Calculated properties

Task: estimate the HSE06@PBE result for the R-niobium(V) oxide(1 0 0) surface (12.9 Å thin film).
Answer: ionization energy 7.1 eV
In the lab, Nb2O5 (phase not stated) shows an ionisation energy of 7.79 eV.